{"compound": "LaAg10Zn2", "space_group": "C2/m", "method": "r²SCAN", "magnetic moment per atom [μB/atom]": 0.0}
{"compound": "Hg₂CuBSe₄", "space_group": "#82", "method": "r²SCAN", "magnetic moment per atom [μB/atom]": 0.0}
{"compound": "RuTeSe", "space_group": "#198", "method": "r²SCAN", "magnetic moment per atom [μB/atom]": 0.0}
{"compound": "Ga₂Ag₂SeS₃", "space_group": "#5", "method": "r2SCAN+rVV10", "magnetic moment per atom [μB/atom]": 0.0}